## CoPd2Al3 in P4/mmm, tetragonal, Au_Co defect, sublattice concentration 1/4
SevenNet-l3i5 (machine-learned potential) results
remark: doubtful: it relaxed to a cell whose proportions differ from the given one's by over 8%
substitution energy: 0.93 eV

## CdSnGePAs in P1, triclinic, S_As defect, sublattice concentration 1/7
optPBE-vdW results
remark: doubtful: it includes the strain energy of another functional's geometry
substitution energy: -0.70 eV

## Nb3B2 in P4/mbm, tetragonal, Se_B defect, sublattice concentration 1/12
r²SCAN results
substitution energy: 1.53 eV

## ZrTaV2Ge2 in P4mm, tetragonal, Ti_Zr defect, sublattice concentration 1/4
r²SCAN results
substitution energy: 0.34 eV